Compound & Space group & Case & Method & Remark & Activation energy for Si-vacancy-mediated diffusion at equilibrium under Ta-rich conditions, referenced to the most stable site [eV] & Equilibrium activation energy Q for diffusion via Si vacancies in the Si-rich limit, measured from its lowest-energy site [eV] \\
\hline
tantalum disilicide (TaSi$_2$) & P6$_2$22 & dissolved Ir, Δμ$_i$ ≤ 0 and vacancy E$_f$ ≥ 0 as the only bounds on the rich limits, no limits from other compounds & PBEsol on r2SCAN geometries & the same calculation in r2SCAN missed its lab check & 2.11 & 4.56 \\